Task: estimate the r²SCAN+rVV10 result for tBuNH2 adsorbed on bare TiN(100) (coverage 0.86 per nm², intact).
Answer: net Bader charge of the adsorbate 0.00 e and Δφ upon adsorption -0.67 eV

Q: What does r²SCAN give for Al(Si)–H(i) in sinoite (Si2N2O) (charge 0) (remark: such values missed their lab check)?
A: The initial-state O 1s core-level shift ΔEB with respect to the perfect crystal for the atom at 3.5 Å from the defect centre is 0.49 eV, the initial-state N 1s core-level shift ΔEB with respect to the perfect crystal for the atom at 3.6 Å from the defect centre is 0.23 eV, the initial-state Si 2p core-level shift ΔEB with respect to the perfect crystal for the atom at 3.7 Å from the defect centre is -0.36 eV and the initial-state Si 2p core-level shift ΔEB with respect to the perfect crystal for the atom at 4.1 Å from the defect centre is -0.27 eV.

Task: estimate the PBE0-D3(BJ)//ωB97X-D3(BJ) result for the gas-phase ion-pair formation e⁻ + Hf(OMe)4(NCMe) → Hf(OMe)3(NCMe)⁺ + OCH3⁻ + e⁻ (NCMe: acetonitrile) (remark: not checked against measurements).
Answer: 0 K thermochemical threshold energy 7.27 eV

Q: What does scalar-relativistic CCSD(T) give for an isolated neutral Na–V atom pair (lowest electronic state found, classical scattering by the repulsive part of the potential, by centre-of-mass energy) (remark: not checked against measurements; less sure, as one determinant describes the pair poorly)?
A: The diffusion cross section at 100 eV is 2.86 Å², the diffusion cross section at 300 eV is 1.49 Å², the diffusion cross section at 1000 eV is 0.689 Å² and the diffusion cross section at 3000 eV is 0.306 Å².

Task: estimate the r²SCAN ΔSCF on HSE06 geometries result for a Hf atom (bonded to 5 O at 2.00 to 2.11 Å and 1 H at 2.13 Å; 1.9 Å into the amorphous HfO2 from the interface) in a stack of HfO2-covered, indium-terminated InAs(001) (remark: atoms' shifts narrowly missed their lab check; one small model of the interface; the frozen core made Hf's shifts 21% too large in test molecules).
Answer: Hf 4f chemical shift from the average binding energy in the bulk-like region of the amorphous HfO2 -0.44 eV

Q: What does ωB97M-V//ωB97X-D3(BJ) give for the Hf(SH)2⁻ + SH channel of dissociative attachment to Hf(SH)3 in the gas phase (remark: not checked against measurements)?
A: The 0 K thermochemical threshold energy is 2.66 eV.

Q: What does harmonic transition-state theory on optB88-vdW//rev-vdW-DF2 give for the reaction Al(C2H5)2(EtCp)* → Al(C2H5)(EtCp)* + C2H5* on Al/Ni-terminated NiAl(110) (remark: the same calculation in rev-vdW-DF2 missed its lab check on barriers; the path may not begin at the reactant's pose)?
A: The log10 kb (s⁻¹ per site, unit coverages) at 300 °C is 10.1 and the log10 of the fraction of gas-phase collisions with the surface that lead to reaction at 300 °C is 0.0.

Task: estimate the r²SCAN+rVV10 result for the monoclinic polymorph of Hf0.5Zr0.5O2 (space group P21/c) (clamped to the polar phase's (011) plane at -1% biaxial strain, in its own lowest orientation, one quasi-random Hf16Zr16O64 cell).
Answer: mean net Bader charge of Hf 2.73 e, mean net Bader charge of Zr 2.69 e and mean net Bader charge of O -1.36 e